Computed values

When the neutral Li_i defect in Mg2CdZnO4 (magnesium cadmium zinc oxide) (space group P3m1) (32-atom cell, from the pure elements) is calculated with WC (remark: doubtful: it includes the strain energy of another functional's geometry), the formation energy E_f is -0.88 eV.
We ran DFT-PBEsol on InAlPBi (space group R3m) and found that its computed Eg is 0.00 eV.
When Al3Ga3As4Sb2 (space group Cm) is calculated with DFT (r2SCAN), the shortest interatomic distance is 2.460 angstrom.
We ran DFT (r2SCAN) on a sheet of Ga8TeSe3S4 and found that its mean distance to the closest neighbouring atom is 2.386 angstrom, its thickness d from the bottommost to the topmost atom is 5.074 angstrom, its lattice constant a is 7.459 angstrom, its b is 12.89 angstrom, its Se–neighbour distance averaged over the 3 closest atoms is 2.461 angstrom and its Te–neighbour distance averaged over the 3 closest atoms is 2.622 angstrom.
When Ba3Zn3AsPTeO14 (space group P3) is calculated with MACE-MPA-0 (machine-learned potential), the ΔEf is -2.20 eV per atom.
We ran AM05 on YSc2N3 (yttrium scandium nitride) (space group I4/mmm) and found that its ΔEf is -2.07 eV per atom.
When a sheet of NbMoSe4 (niobium molybdenum selenide) (space group Cm) (1 layer) is calculated with MACE-MPA-0 (machine-learned potential) (remark: doubtful: it includes the strain energy of another functional's geometry), the ΔEf is -0.77 eV per atom.
When InAl2P2As (space group Imm2) is calculated with SCAN, the hole effective mass (harmonic mean over directions) is 0.281 mₑ.
When the (010) surface plane of MnIrSi (manganese iridium silicide) (space group Pnma) (5.8 Å film) is calculated with DFT-PBE, the surface energy per unit area is 2.13 J/m².
When the (11-20) surface plane of NiCu intermetallic (space group P-6m2) (6.2 Å film) is calculated with DFT (LDA) (remark: doubtful: it includes the strain energy of another functional's geometry), the surface energy per unit area is 2.55 J/m².
When InGaAlAs3 (indium gallium aluminum arsenide) (space group Imm2) is calculated with DFT-PBE, the volume per atom is 25.5 A^3/atom.
We ran DFT-PBE on CaTaFe4 intermetallic (space group F-43m) and found that its DOS within ~0.4 eV of EF is 0.748 states/eV per atom, its spin polarization near the Fermi level is 0.46 % and its highest spin moment of any atom is 1.819 μB.
When a neutral Se-on-Te antisite (site 2 of 4) in Zn3SeTe2 (space group P3m1) (36-atom cell) is calculated with HSE06@PBE, the computed largest Eg near the Fermi energy is 1.398 eV and the computed highest occupied to lowest unoccupied eigenvalue gap is 1.398 eV.
We ran SevenNet-0 (machine-learned potential) on PtPdAl2 (space group P4/mmm) and found that its volume per atom is 14.7 A^3/atom.
We ran rVV10 on MoVSTe3 (space group P3m1) and found that its DOS within ~0.4 eV of EF is 0.495 states/eV per atom, its spin polarization near the Fermi level is -22.92 % and its highest spin moment of any atom is 0.688 μB.
We ran PET-MAD-S 1.6 (machine-learned potential) on the (010) surface plane of In2GaPAs2 (space group Cm) (6.2 Å film) and found that its surface energy per unit area is 0.69 J/m².
When the (110) surface of MnCoPdNi (space group Pmm2) (6.4 Å film) is calculated with revPBE (remark: doubtful: it includes the strain energy of another functional's geometry), the surface energy per unit area is 1.61 J/m².
In experiments on NaI (Fm-3m), the electron affinity is 1.5 eV. We ran DFT-PBE on the (001) surface of NaI (space group Fm-3m) (12.8 Å film) and found that its electron affinity is 2.32 eV.
We ran PET-OMat-S (machine-learned potential) on NbMoCr2N2 (niobium molybdenum chromium nitride) (space group P4mm) and found that its polycrystalline shear modulus in the Voigt-Reuss-Hill approximation is 138.1 GPa, its Young's modulus E in the Hill approximation is 357.8 GPa, its C11 is 468.7 GPa, its C12 is 308.8 GPa, its C13 is 143.7 GPa and its C33 is 505.9 GPa.
When a sheet of NiSnO2Cl2 (space group Pmm2) (1 layer) is calculated with DFT (LDA), the highest spin moment of any atom is 1.476 μB.
When the neutral v_O defect in BaSb2O6 (space group P-31m) (27-atom cell, from the pure elements) is calculated with DFT-PBEsol, the formation energy E_f is 3.72 eV.
We ran DFT-PBEsol on the (010) surface of GeSn2N4 (space group P21/m) (6.6 Å film) and found that its E_vac − E_VBM is 5.88 eV.
When the neutral H_i defect in PtCoO2 delafossite (28-atom cell) is calculated with DFT-PBEsol, the greatest distance moved by any host atom is 0.110 angstrom.
When In2AuSb3 (indium gold antimonide) (space group Cm) is calculated with DFT-PBE, the DOS within ~0.4 eV of EF is 0.476 states/eV per atom.
When the O_N defect (next to 3 In and 3 Sc) in Sc2In2GaN5 (scandium indium gallium nitride) (space group R3m) (1 in 20) is calculated with MACE-MPA-0 (machine-learned potential), the substitution energy E_sub is -3.00 eV.
We ran DFT-PBEsol on the (100) surface plane of ScVAlAs (scandium vanadium aluminum arsenide) (space group Pmn21) (7.5 Å film) and found that its mean distance to the closest neighbouring atom is 2.540 angstrom, its height difference between the highest and lowest nuclei in the film is 6.126 angstrom and its shortest interatomic distance is 2.423 angstrom.
When the (110) surface plane of chalcopyrite CuGaSe2 (5.9 Å film) is calculated with DFT-PBEsol, the E_vac − E_VBM is 5.33 eV.
We ran LDA (VWN) on the Zn_Fe defect in L12 Pd3Fe (1 in 8) and found that its DOS within ~0.4 eV of EF is 1.035 states/eV per atom, its spin polarization near the Fermi level is -38.12 %, its M_tot per cell is 29.13 μB and its highest spin moment of any atom is 3.257 μB.
When MoVS4 (molybdenum vanadium sulfide) (space group Pmmn) is calculated with PET-MAD-S 1.6 (machine-learned potential) (remark: doubtful: it includes the strain energy of another functional's geometry), the ΔEf is -1.01 eV per atom.
As measured, SiO2 (phase not stated) has a band gap of 8.8 eV (approximate value). We ran DFT-PBEsol on SiO2 (space group P6222) and found that its computed Eg is 5.61 eV.
We ran PBEsol+D3 on the (10-10) surface plane of 2H-AlP (10.0 Å film) and found that its electron affinity is 3.92 eV.
We ran DFT-PBEsol on Mg substituting for Ti in Ti3Pt (space group Pm-3n) (1 in 24) and found that its substitution energy E_sub is 1.14 eV.